First-principles data

According to DFT (r2SCAN), an O atom (bonded to 1 In and 2 Ga; 3.10 Å from the defect) at an O vacancy (charge +2; the missing O was bonded to 3 Ga; nearest metals Ga at 1.8 Å, Ga at 2.1 Å, Ga at 2.8 Å, In at 3.1 Å and Ga at 3.5 Å) in a-In-Ga-O (cation ratio In:Ga = 1:2) (remark: such values missed their lab check; a learned potential made the glass) has a ¹⁷O QCC (C_Q) of 5.82 MHz and a ηQ of 0.25. At the LAK on r²SCAN geometries level, an O atom (bonded to 3 In and 1 Ga; to 2 In and 2 Ga without the defect; 2.39 Å from the defect) at an O vacancy with one H 2.9 Å away (charge -1; as H on metal; the missing O was bonded to 2 In and 2 Ga; the metals nearest to the vacant site are Zn at 0.9 Å, In at 2.2 Å, In at 2.4 Å, Ga at 2.6 Å and Zn at 3.4 Å) in amorphous multicomponent oxide with In, Ga and Zn cations in a mole ratio of 2:3:1 (remark: such values missed their lab check; a learned potential made the glass; metals trap two of the electrons, and in HSE06 such forms are almost never as stable as charge +1) shows a ¹⁷O QCC (C_Q) of -1.85 MHz. At the HSE06 on r²SCAN geometries level, an O atom (bonded to 3 In; 3.99 Å from the defect) at an O vacancy holding two H (charge +2; as one H on metal and a hydroxyl; the missing O was bonded to 1 In and 2 Ga; nearest metals Ga at 2.0 Å, Ga at 2.1 Å, In at 2.4 Å, In at 3.0 Å and Ga at 3.7 Å) in amorphous In-Ga oxide (In:Ga = 2:1) (remark: such values missed their lab check; a learned potential made the glass) shows a ¹⁷O QCC (C_Q) of 4.54 MHz.